HSE06 gives a vacancy of B next to interstitial H in cubic BAs (F-43m) (in its lowest form at each charge) (remark: not checked against measurements) an E_f(strained) − E_f(unstrained) for q = -1 at EF = E_VBM, hydrostatic ΔV/V0 = -1.5% of 16 meV, an E_f(strained) − E_f(unstrained) for q = -1 at EF = E_VBM, hydrostatic ΔV/V0 = +1.5% of -28 meV, a formation energy relative to the unstrained crystal at -2% biaxial strain in the (001) plane, most stable orientation, defect charge -1, Fermi energy at the valence band edge of -240 meV, a strain-induced shift in formation energy for the lowest-energy defect orientation, uniaxial stress along [110], -1% strain, q = -1, EF = E_VBM of -132 meV and a strain-induced shift in formation energy for the lowest-energy defect orientation, uniaxial stress along [110], +1% strain, q = -1, EF = E_VBM of -87 meV.
detailed balance with unit sticking on optB88-vdW//rev-vdW-DF2 predicts that Br* on Si-terminated HfSi(210) (lattice constants b < c < a) (remark: the same calculation in rev-vdW-DF2 missed its lab check on binding energies) has a log10 of the thermal desorption rate constant k_des in s⁻¹ at 200 °C of -23.5, a log10 of the thermal desorption rate constant k_des in s⁻¹ at 300 °C of -17.0 and a log10 of the thermal desorption rate constant k_des in s⁻¹ at 400 °C of -12.4.
B2GP-PLYP-D3(BJ)//ωB97X-D3(BJ) predicts that the gas-phase dissociative electron attachment e⁻ + AlH2Et → AlHEt + H⁻ (remark: not checked against measurements) has a thermochemical threshold at 0 K of 3.00 eV.
HSE06 gives a near-interface dangling-bond defect on a Si atom bonded to three other Si atoms, in ZrO2/SiO2 on (001) silicon (0.6 Å into the Si from interface 1, the upper (001) face of Si against SiO2) (remark: one site in one model; this method missed its lab check) an isotropic part of the 29Si hyperfine tensor at the atom with the largest spin, charge state 0 of -261.8 MHz.
HSE06 predicts that the Al-vacancy pair (AlGa–VZn) in monoclinic Ga1 In1 O4 Zn1 (P2/m, #10) (Ga and Zn ordered in rows, charge -1, spin 1/2, about C1 symmetry, nucleus: In with 6 O at 2.10 to 2.26 Å, 4.64 Å from the atom with the most spin) (remark: this charge is never the stable one; the isotropic part lacks core polarization) has a Fermi contact hyperfine parameter a of ¹¹⁵In of -16.1 MHz and an axial hyperfine parameter b for indium-115 (with A∥ = a + 2b) of 0.50 MHz.
HSE06 gives C substituting for N (CN) in Al1 N1 (charge +2, spin 1/2, about Cs symmetry, nucleus: N with 1 C at 1.59 Å and 3 Al at 1.81 to 2.01 Å, 1.59 Å from the atom with the most spin) (remark: this charge is never the stable one; the ground state is unsure) an isotropic ¹⁴N hfcc of 1.90 MHz, a dipolar hyperfine coupling T of ¹⁴N (A∥ = A_iso + 2T) of 5.48 MHz, a CQ(¹⁴N) of 4.50 MHz, an EFG asymmetry parameter η of 0.37, a spin density integrated over the atom's Voronoi cell of 0.090 electrons and a s-orbital spin population in the atom's PAW sphere of 0.002 electrons.
HSE06 ΔSCF on r2SCAN geometries predicts that an In atom (neighbours O at 2.10, 2.10, 2.12, 2.15, 2.27 and 2.56 Å; nearest metal Ga at 3.29 Å) in amorphous indium-gallium oxide (2:1 In:Ga) (defect-free, quenched sample 2) (remark: not checked against measurements; a learned potential made the glass) has an In 3d core-level binding energy shift relative to the In average in the defect-free film of -0.10 eV.
CCSD(T)//ωB97X-D3(BJ) predicts that the gas-phase dissociative electron attachment e⁻ + SiMe2F2 → SiMeF2⁻ + CH3 (remark: not checked against measurements) has a thermochemical threshold at 0 K of 2.57 eV.
PBEsol predicts that Ga,Nb-codoped polar orthorhombic Hf0.5Zr0.5O2 (Pca2₁) with 12.5% Ga and 12.5% Nb on the cation sites (stress-free, one quasi-random Hf12Zr12Ga4Nb4O64 cell, uniform polarization reversal through the tetragonal structure) (remark: not checked against measurements; the tetragonal structure is distorted) has an energy barrier for polarization reversal of 16.0 meV per formula unit, a reaction energy of polarization switching, E_final − E_initial, without dopant rearrangement of -9.7 meV per formula unit and a Ps along c (ΔP/2) of 35.8 μC/cm2.
HSE06 predicts that a substitutional Cu atom (CuC) in cubic diamond (C) (charge -2, spin 1/2, about Cs symmetry, nucleus: C with 4 C at 1.53 to 1.55 Å, 3.96 Å from the atom with the most spin, mean of 2 alike) has a ¹³C hyperfine tensor eigenvalue with the smallest absolute value of 21.5 MHz, an intermediate-magnitude principal value of the ¹³C hyperfine tensor of 21.6 MHz, an A(¹³C) principal value (largest in magnitude) of 29.8 MHz and a part of the ¹³C hyperfine constant a_iso due to core-electron spin polarization of -2.47 MHz.
ωB97M-V//r2SCAN+rVV10 gives atomic O on the mono-H Ge(100) 2×1 dimer surface (coverage 0.78 per nm²) (remark: not checked against measurements; at best metastable, as a reacted form is lower in r2SCAN+rVV10; a bond of the surface opens) an E_slab+ads − E_slab − E_ads,free of -5.27 eV and an adsorption energy per half O2 molecule consumed, free O2 as reference of -2.59 eV.
transition-state theory on HSE06-D3(BJ)//r2SCAN+rVV10 gives the etch step (*Si)SiHCl2 → *SiH + SiCl2(g) (SiCl2 leaving) on H-Si(111) surface with each top Si atom singly terminated (1.15 nm² cell) (remark: r2SCAN+rVV10 missed its lab check on barriers) a barrier-crossing rate constant at 25 °C, expressed as log10(k/s⁻¹) of -20.2, a barrier-crossing rate constant at 250 °C, expressed as log10(k/s⁻¹) of -6.0 and a barrier-crossing rate constant at 600 °C, expressed as log10(k/s⁻¹) of 1.7.
PBE0-D3(BJ) predicts that the gas-phase reaction PCl2(NCO) → PCl2 + NCO has a P-N bond distance to the departing ligand in the reactant complex of 1.681 Å, a total Wiberg-Mayer bond order to the dissociating ligand of 0.87, a compliance-based force constant of the bond that breaks of 337 N/m, a Bader charge of the leaving ligand in the reactant of -0.74 e and an electronic dissociation energy with fragments kept at their geometries in the reactant of 356 kJ mol⁻¹.
optB88-vdW//r2SCAN+rVV10 predicts that the reaction HfCp2Me2 → Hf(C5H5)2Me* + Me* (HfCp2Me2 = bis(cyclopentadienyl)dimethylhafnium) at a full inhibitor layer of ethanol (bound by EtOH → C2H5O* + ½ H2; 6.7 per nm²), less one molecule per cell, on bare (110) face of tungsten (1.48 nm² cell) (remark: not checked against measurements; an unconfirmed saddle; the reference layer relaxed to a lower form) has a saddle-point energy relative to the isolated reactants of 1.65 eV, an activation energy from the adsorbed state of 2.46 eV and a ΔETS = ETS(with inhibitor) − ETS(without inhibitor), best site on each surface of 3.21 eV.
ωB97X-D3(BJ) gives the gas-phase TS connecting the reactants HCl and Si(OCH3)(OSiH3)3 with the products CH3OH and SiCl(OSiH3)3 (singlet path; second reactant: a molecular model of a methoxy group; surface modeled: silica) a length of the forming Si–Cl bond of 2.35 Å and a Mayer bond order of the forming Si-Cl bond of 0.71.
ωB97M-V/SMD//B3LYP-D4 predicts that the second intermediate in the aqueous cleavage of the Al-O bond of Al(OH)2(H2O)-OSi(OH)3 (a cluster model of a silicate of Al) by NH3 (3 further explicit waters, etchant at 1 mol/L, a path on which the metal first binds the new group; at this point: with the bond whole and a new group other than water on the metal) has a Wiberg bond order between the central Al and the leaving O of 0.30, an IAO partial charge of the central Al of 1.48 e, a leaving-oxygen IAO charge of -0.86 e and a Wiberg bond order of the new Al–N bond of 0.36.